Simulation summary

r2SCAN shifted to the HSE06 gap gives monoclinic MoSmO4F in P2_1/c, No. 14 (remark: 4f levels left out) a photon energy hν at the 1 per micron onset of direct absorption of 5.44 eV, a theoretical excess of the optical onset over the energy gap of 0.11 eV, a photon energy hν at the 10 per micron onset of direct absorption of 5.50 eV, a direct absorption coefficient at 589 nm of 0.00 per μm and an ideal solar cell efficiency η (thickness L = 0.5 μm, direct absorption) of 0.0 %. r2SCAN shifted to the HSE06 gap gives HoMoO4Br in P-1 (remark: 4f levels left out) a photon energy hν at the 1 per micron onset of direct absorption of 3.90 eV, a theoretical excess of the optical onset over the energy gap of 0.91 eV, a photon energy hν at the 10 per micron onset of direct absorption of 4.38 eV, a direct absorption coefficient at 589 nm of 0.00 per μm and an ideal solar cell efficiency η (thickness L = 0.5 μm, direct absorption) of 0.5 %. r2SCAN shifted to the HSE06 gap gives monoclinic Np3MgK2O12 in C2/m, No. 12 a photon energy hν at the 1 per micron onset of direct absorption of 2.88 eV, a theoretical excess of the optical onset over the energy gap of 0.04 eV, a photon energy hν at the 10 per micron onset of direct absorption of 4.13 eV, a direct absorption coefficient at 589 nm of 0.00 per μm and an ideal solar cell efficiency η (thickness L = 0.5 μm, direct absorption) of 1.6 %. r2SCAN+rVV10 shifted to the HSE06 gap gives monoclinic C3H10CdNO7P in Cc, No. 9 a photon energy hν at the 1 per micron onset of direct absorption of 6.74 eV, a theoretical excess of the optical onset over the energy gap of 0.23 eV, a photon energy hν at the 10 per micron onset of direct absorption of 7.09 eV, a direct absorption coefficient at 589 nm of 0.00 per μm and an ideal solar cell efficiency η (thickness L = 0.5 μm, direct absorption) of 0.0 %. r2SCAN+U+rVV10 shifted to the HSE06 gap gives trigonal Fe2AgKCl8 in P-3m1, No. 164 a photon energy hν at the 1 per micron onset of direct absorption of 3.18 eV, a theoretical excess of the optical onset over the energy gap of 0.10 eV, a photon energy hν at the 10 per micron onset of direct absorption of 3.35 eV, a direct absorption coefficient at 589 nm of 0.00 per μm and an ideal solar cell efficiency η (thickness L = 0.5 μm, direct absorption) of 2.9 %. r2SCAN shifted to the HSE06 gap gives monoclinic barium iodate (Ba(IO3)2) in C2/c, No. 15 a photon energy hν at the 1 per micron onset of direct absorption of 5.12 eV, a theoretical excess of the optical onset over the energy gap of 0.09 eV, a photon energy hν at the 10 per micron onset of direct absorption of 5.18 eV, a direct absorption coefficient at 589 nm of 0.00 per μm and an ideal solar cell efficiency η (thickness L = 0.5 μm, direct absorption) of 0.0 %. r2SCAN+U shifted to the HSE06 gap predicts that triclinic Na2CaMnAl2P2O10H2F4 in P-1, No. 2 has a photon energy hν at the 1 per micron onset of direct absorption of 7.25 eV, a theoretical excess of the optical onset over the energy gap of 1.20 eV, a photon energy hν at the 10 per micron onset of direct absorption of 8.74 eV, a direct absorption coefficient at 589 nm of 0.00 per μm and an ideal solar cell efficiency η (thickness L = 0.5 μm, direct absorption) of 0.0 %. r2SCAN+U shifted to the HSE06 gap gives monoclinic UGa2Cl6 in P2_1/c, No. 14 a photon energy hν at the 1 per micron onset of direct absorption of 3.57 eV, a theoretical excess of the optical onset over the energy gap of 0.47 eV, a photon energy hν at the 10 per micron onset of direct absorption of 5.10 eV, a direct absorption coefficient at 589 nm of 0.00 per μm and an ideal solar cell efficiency η (thickness L = 0.5 μm, direct absorption) of 1.2 %. r2SCAN+U shifted to the HSE06 gap gives monoclinic NiCrO4·H2O in C2/c, No. 15 a photon energy hν at the 1 per micron onset of direct absorption of 3.40 eV, a theoretical excess of the optical onset over the energy gap of 0.09 eV, a photon energy hν at the 10 per micron onset of direct absorption of 3.64 eV, a direct absorption coefficient at 589 nm of 0.00 per μm and an ideal solar cell efficiency η (thickness L = 0.5 μm, direct absorption) of 1.7 %. r2SCAN shifted to the HSE06 gap predicts that monoclinic europium calcium oxoborate (Ca4EuO(BO3)3) in Cm, No. 8 has a photon energy hν at the 1 per micron onset of direct absorption of 3.57 eV, a theoretical excess of the optical onset over the energy gap of 0.09 eV, a photon energy hν at the 10 per micron onset of direct absorption of 5.97 eV, a direct absorption coefficient at 589 nm of 0.00 per μm and an ideal solar cell efficiency η (thickness L = 0.5 μm, direct absorption) of 0.7 %. r2SCAN+U+rVV10 shifted to the HSE06 gap gives Rb2LiCrBr6 in P-3m1 a photon energy hν at the 1 per micron onset of direct absorption of 3.38 eV, a theoretical excess of the optical onset over the energy gap of 0.37 eV, a photon energy hν at the 10 per micron onset of direct absorption of 3.49 eV, a direct absorption coefficient at 589 nm of 0.00 per μm and an ideal solar cell efficiency η (thickness L = 0.5 μm, direct absorption) of 1.7 %. r2SCAN+rVV10 shifted to the HSE06 gap gives monoclinic C22H18Br2N2O8 in C2/m, No. 12 a photon energy hν at the 1 per micron onset of direct absorption of 3.88 eV, a theoretical excess of the optical onset over the energy gap of 0.57 eV, a photon energy hν at the 10 per micron onset of direct absorption of 3.94 eV, a direct absorption coefficient at 589 nm of 0.00 per μm and an ideal solar cell efficiency η (thickness L = 0.5 μm, direct absorption) of 0.4 %. r2SCAN shifted to the HSE06 gap gives BaSi4O9 in P321 a photon energy hν at the 1 per micron onset of direct absorption of 7.05 eV, a theoretical excess of the optical onset over the energy gap of 0.60 eV, a photon energy hν at the 10 per micron onset of direct absorption of 8.68 eV, a direct absorption coefficient at 589 nm of 0.00 per μm and an ideal solar cell efficiency η (thickness L = 0.5 μm, direct absorption) of 0.0 %. r2SCAN shifted to the HSE06 gap gives triclinic Li3AlB2O6 in P-1, No. 2 a photon energy hν at the 1 per micron onset of direct absorption of 7.38 eV, a theoretical excess of the optical onset over the energy gap of 0.48 eV, a photon energy hν at the 10 per micron onset of direct absorption of 8.69 eV, a direct absorption coefficient at 589 nm of 0.00 per μm and an ideal solar cell efficiency η (thickness L = 0.5 μm, direct absorption) of 0.0 %. r2SCAN+U+rVV10 shifted to the HSE06 gap gives Cs3AgMn2Br8 in P-3m1 a photon energy hν at the 1 per micron onset of direct absorption of 4.30 eV, a theoretical excess of the optical onset over the energy gap of 0.55 eV, a photon energy hν at the 10 per micron onset of direct absorption of 5.00 eV, a direct absorption coefficient at 589 nm of 0.00 per μm and an ideal solar cell efficiency η (thickness L = 0.5 μm, direct absorption) of 0.0 %. r2SCAN shifted to the HSE06 gap predicts that hexagonal yttrium fluoride carbonate (Y(CO3)F) in P-62m, No. 189 has a photon energy hν at the 1 per micron onset of direct absorption of 7.12 eV, a theoretical excess of the optical onset over the energy gap of 0.50 eV, a photon energy hν at the 10 per micron onset of direct absorption of 7.88 eV, a direct absorption coefficient at 589 nm of 0.00 per μm and an ideal solar cell efficiency η (thickness L = 0.5 μm, direct absorption) of 0.0 %.